Al2YTiO6 (P4/mmm) by GGA-PBE => V/N 10 Å3/atom
yttrium dialuminide (Fd-3m) by GGA-PBEsol => V/N 20 Å3/atom